Simulation summary

| Compound | Case | Method | Remark | Initial-state part of the O 1s shift (relative to O bonded to Ru in gaseous RuO4) [eV] |
|---|---|---|---|---|
| SiO2(101) (α-cristobalite, OSiMe3: 2.4 nm⁻², OH: 2.4 nm⁻²) | O atom (in O4Ru; bonded to Ru; accepting an H bond from O; one of 2 alike) of reacted RuO4 (turned into CH3O4Ru (with CH3 from the slab, on Si)), surface coverage 0.61 nm⁻² | r2SCAN ΔSCF on r2SCAN+rVV10 geometries | not checked against measurements; one of several forms of this termination; other products may be lower | -0.95 |